Computed values

compound & space group & method & strongest infrared line [cm-1] & strongest infrared line's intensity [km/mol] & total infrared intensity [km/mol] & highest polar longitudinal frequency [cm-1] \\
\hline
CuNiP$_2$O$_7$ & C2, #5 & r2SCAN+U and HSE06 & 1013 & 2299 & 8806 & 1259 \\
Cu2RuO5 & P4mm & r2SCAN+rVV10 and HSE06 & 618 & 2076 & 3436 & 1030 \\
LiH$_2$C$_5$O$_4$ & P-1, #2 & r²SCAN & 2530 & 1870 & 7204 & 3212 \\
CdZn$_2$Se$_3$ & Cc, #9 & r2SCAN+rVV10 and r2SCAN & 201 & 197 & 1010 & 243 \\
PdInF$_6$ & P-1, #2 & r2SCAN and HSE06 & 530 & 594 & 2187 & 628 \\
PdF$_2$ & P2$_1$/c, #14 & r2SCAN+rVV10 and r2SCAN & 525 & 303 & 523 & 577 \\
ruarsite (RuAsS) & - & r²SCAN & 261 & 330 & 1578 & 444 \\
SrCaFe$_2$As$_2$F$_2$ & P4mm, #99 & r2SCAN and PBEsol+U & 245 & 844 & 2184 & 398 \\
AsOF & P2$_1$, #4 & r2SCAN+rVV10 and r2SCAN & 614 & 566 & 1397 & 846 \\
KBe2(BO3)F2 & R32 & r²SCAN & 1312 & 2027 & 5530 & 1412 \\
Ag$_2$Cr$_2$SnS$_6$ & C2/m, #12 & r2SCAN and PBEsol+U & 316 & 758 & 2351 & 405 \\
CuMn$_2$InSe$_4$ & I-42m, #121 & r2SCAN+rVV10 and HSE06 & 202 & 366 & 1135 & 250 \\
Cs$_3$AuO & P6$_3$/mmc, #194 & r2SCAN+rVV10 and r2SCAN & 263 & 887 & 1583 & 314 \\
MgZrRhAl & F-43m, #216 & r²SCAN & 160 & 1825 & 1963 & 339 \\
orthorhombic BaNb$_2$O$_6$ & C222$_1$, #20 & r²SCAN & 606 & 2309 & 15429 & 902 \\
YBiSe$_3$ & R3m, #160 & r2SCAN+rVV10 and r2SCAN & 105 & 719 & 1692 & 228 \\